Computed values

Compound  Symmetry  System  Functional  Median group velocity of heat-carrying phonons along the direction of lowest thermal conductivity [km/s]  Median τph (heat carriers, lowest-κ direction) [ps]
BiMnS₂Br  C2/m  at T = 300 K  r2SCAN  1.2  16